{"formula": "Lu3Mn3Ga2Si", "sg": "P-6", "xc": "PET-OMat-S (machine-learned potential)", "remark": "without LO-TO splitting", "highest zone-center phonon [cm-1]": 297}